Simulation summary

1. Tl2HgSnTe4 in I-42m, no. 121, (321) face: r²SCAN+rVV10 surface energy 0.4 J/m²
2. cesium triiodide in Pnma, (212) surface: r²SCAN+rVV10 surface energy 0.2 J/m²
3. SrPt3Cu2 in P6/mmm, (11-20) surface: DFT-r2SCAN surface energy 1.6 J/m²
4. BiMg2O2(PO4) in Cmcm, (130) surface: r²SCAN+rVV10 surface energy 1.0 J/m²
5. Co2FeAl in Fm-3m, (331) surface: DFT-r2SCAN surface energy 2.8 J/m²
6. Cu$_2$HgSiTeS$_3$ in Cm, (11$\bar{1}$) surface: DFT-r2SCAN surface energy 0.3 J/m²
7. chromium aluminum boride Cr$_3$AlB$_4$ in Pmmm, (001) surface: DFT-r2SCAN surface energy 2.3 J/m²
8. zirconium telluride Zr$_3$Te in I$\bar{4}$, (121) surface: DFT-r2SCAN surface energy 1.4 J/m²